Computed values

MACE-MPA-0 (machine-learned potential) predicts that Y2Lu2S3O4 in Amm2 has a V/N of 16.7 A^3/atom.
r²SCAN gives Cu_{Ni} (6-fold site) in Sr2CaNi7B2 in C2/m (substitution level 1/21) a lattice parameter a of 8.989 Å, a lattice constant b of 5.188 Å, a unit-cell edge length c of 7.836 Å, an average of the 6 shortest interatomic distances from the doping site of 2.712 Å and a lattice volume change on a per-atom basis of 0.532 %.